H-covered Si(001)-2×1, band of the Ge-H stretch of GeH2 bonded to two Si (the higher in wavenumber of 2 such; one mode per cell) at the reacting site before the step H* + H* → H2(g) (with both atoms from the first of two neighbouring top atoms that aren't dimerised (SiH-H and GeH-H); each site atom also has an outer H), 2.4 nm² cell
functional: PBEsol
harmonic vibrational frequency: 2051 cm-1